DFT results

According to r2SCAN+rVV10, the band of the O-C stretch of CH2 bonded to two Mo and O (one mode per cell) at the reacting site after the step OMe* → H2C=O* + H* (earlier: OMe is adsorbed alone) on clean Mo(110) (slab model with a cell area of 1.1 nm²) (remark: not checked against measurements; the product may have lower forms) has an infrared intensity (per cell, field normal to the surface) of 0.3 km/mol.
According to rev-vdW-DF2, the band of the Si-N stretch of NH bonded to Hf and Si (mixed with the rock of NH2 bonded to Si; one mode per cell) at the reacting site after the step N-H* + HfCp(NMe2)3 → N-Hf(C5H5)(NMe2)2* + HNMe2 on β-Si3N4(0001) with 6.0 NH2 and 6.0 NH per nm² (1.5 nm² cell) (remark: not checked against measurements; the product may have lower forms) has an infrared intensity (per cell, field normal to the surface) of 25 km/mol.
According to rev-vdW-DF2, the band of the symmetric C-H stretch of CH3 bonded to C (2 modes per cell) at the reacting site after the step O-SiMe3* + AlMe2(OiPr) → O-AlMe(OiPr)* + SiMe4 (earlier: SiMe3(NMe2) binds at O-H and loses NMe2 as HNMe2) on α-cristobalite SiO2(101) with 4.9 single silanols per nm² (1.6 nm² cell) (remark: not checked against measurements; the product may have lower forms) has an infrared intensity (per cell, field normal to the surface) of 6.8 km/mol.
At the DFT (PBEsol) level, the band of the antisymmetric C-H stretch of CH3 bonded to C (6 modes per cell) at the reacting site after the step N-H* + Hf(NEtMe)4 → N-Hf(NEtMe)3* + HNEtMe on 2×1-reconstructed (100) face of silicon with each row consisting of identically oriented NH₂–Si–Si–H dimers (slab model with a cell area of 1.2 nm²) (remark: not checked against measurements; the product may have lower forms) shows an infrared intensity (per cell, field normal to the surface) of 24 km/mol.
According to rev-vdW-DF2, the band of the bend of OH bonded to two Hf (the highest in wavenumber of 7 such; one mode per cell) at the reacting site after the step O-HfCl3* + H2O → O-HfCl2(OH)* + HCl (earlier: HfCl4 binds at O-H and loses Cl as HCl) on a-HfO₂ (6.7 OH/nm²) (slab model with a cell area of 1.2 nm²) (remark: not checked against measurements; one small patch, and a learned potential made the glass; the product may have lower forms) has an infrared intensity (per cell, field normal to the surface) of 3.2 km/mol.
At the DFT (PBEsol) level, the band of the bend of CH bonded to two C and Ru (the 3rd highest in wavenumber of 7 such; 2 modes per cell) at the reacting site after the step RuCp2 → Ru(C5H5)* + C5H5* on clean Ru(0001) (slab model with a cell area of 1.0 nm²) (remark: not checked against measurements; the product may have lower forms) shows an infrared intensity (per cell, field normal to the surface) of 0.0 km/mol.
According to r2SCAN+rVV10, the band of the bend of OH bonded to two Zn (mixed with the bend of OH bonded to Ga; the higher in wavenumber of 2 such; one mode per cell) at the reacting site before the step O-H* + O-AlMe2* → (O)2AlMe* + CH4 (earlier: AlMe3 monomer binds at O-H and loses Me as CH4) on amorphous InGaZnO4 with 6.9 OH per nm² (1.2 nm² cell) (remark: not checked against measurements; one small patch, and a learned potential made the glass; noisy force constants) has an infrared intensity (per cell, field normal to the surface) of 0.5 km/mol.